Calculated properties

GeHfO₅Sr (C2/c, #15), substitutional iodine on the oxygen site by the study of a defect in HSE06 (with r2SCAN's lattice and size correction) => HSE06 donor ionization energy 1.32 eV, HSE06 acceptor ionisation energy of the defect, measured from the top of the valence band 4.19 eV, depth of the deepest CTL from the closest band edge (HSE06 hybrid functional) 1.32 eV
luzonite-type Ga₀.₇₅Al₀.₂₅As, substitutional titanium on the gallium site by the study of a defect in HSE06 (with r2SCAN's lattice and size correction) => HSE06 donor ionization energy 1.24 eV, HSE06 acceptor ionisation energy of the defect, measured from the top of the valence band 1.35 eV, depth of the deepest CTL from the closest band edge (HSE06 hybrid functional) 0.42 eV
ordered Ga₀.₇₅Al₀.₂₅N (Pm, #6), substitutional zirconium on the aluminum site by a hydrogen-like model (on r2SCAN's band mass) (remark: a hydrogen-like estimate) => HSE06 donor ionization energy 0.04 eV, depth of the deepest CTL from the closest band edge (HSE06 hybrid functional) 0.04 eV
AsSbSnZn (Cc, #9), substitutional bismuth on the zinc site by a hydrogen-like model (on r2SCAN+rVV10's band mass) (remark: a hydrogen-like estimate) => HSE06 donor ionization energy 0.00 eV, depth of the deepest CTL from the closest band edge (HSE06 hybrid functional) 0.00 eV
2H-carborundum (P6₃mc, #186), substitutional sulfur on the silicon site by the study of a defect in HSE06 (on r2SCAN's structures) => HSE06 donor ionization energy 1.13 eV, HSE06 acceptor ionisation energy of the defect, measured from the top of the valence band 2.91 eV, depth of the deepest CTL from the closest band edge (HSE06 hybrid functional) 1.23 eV
cubic pyrochlore scandium digermanate, substitutional titanium on the scandium site by the study of a defect in HSE06 (with r2SCAN's lattice and size correction) => HSE06 donor ionization energy 2.78 eV, HSE06 acceptor ionisation energy of the defect, measured from the top of the valence band 4.21 eV, depth of the deepest CTL from the closest band edge (HSE06 hybrid functional) 2.78 eV
silicon dioxide (SiO₂) (Pm-3m, #221), substitutional phosphorus on the silicon site by the study of a defect in HSE06 (with r2SCAN's lattice and size correction) => HSE06 donor ionization energy 1.71 eV, HSE06 acceptor ionisation energy of the defect, measured from the top of the valence band 5.64 eV, depth of the deepest CTL from the closest band edge (HSE06 hybrid functional) 1.71 eV
ordered Ga₀.₈₇₅Al₀.₁₂₅P (F-43m, #216), substitutional tantalum on the aluminum site by the study of a defect in HSE06 (with r2SCAN's lattice and size correction) => HSE06 donor ionization energy 1.40 eV, HSE06 acceptor ionisation energy of the defect, measured from the top of the valence band 2.24 eV, depth of the deepest CTL from the closest band edge (HSE06 hybrid functional) 0.86 eV
In₇Te₁₀ (R32, #155), interstitial hydrogen atom by the study of a defect in HSE06 (with r2SCAN+rVV10's lattice and size correction) => HSE06 donor ionization energy 0.41 eV, HSE06 acceptor ionisation energy of the defect, measured from the top of the valence band 1.37 eV, depth of the deepest CTL from the closest band edge (HSE06 hybrid functional) 0.41 eV, formation energy of interstitial H⁺ at the valence band maximum (HSE06, relative to H₂ gas) 0.37 eV
tungsten sulfide selenide (WSeS) (P-3m1, #164), interstitial lithium atom by a hydrogen-like model (on r2SCAN+rVV10's band mass) (remark: a hydrogen-like estimate) => HSE06 donor ionization energy 0.07 eV, depth of the deepest CTL from the closest band edge (HSE06 hybrid functional) 0.07 eV
CdMg₅S₆ (C2/m, #12), substitutional manganese on the magnesium site by the study of a defect in HSE06 (with r2SCAN's lattice and size correction) => HSE06 donor ionization energy 2.66 eV, depth of the deepest CTL from the closest band edge (HSE06 hybrid functional) 0.41 eV
AlSbTeZn (R3m, #160), substitutional molybdenum on the aluminum site by the study of a defect in HSE06 (with r2SCAN+rVV10's lattice and size correction) => HSE06 donor ionization energy 1.34 eV, HSE06 acceptor ionisation energy of the defect, measured from the top of the valence band 1.71 eV, depth of the deepest CTL from the closest band edge (HSE06 hybrid functional) 0.71 eV